Computed values

- tetragonal Cs₂GeClBr₅ (No. 107): DFT-HSE06 computed band gap 2.30 eV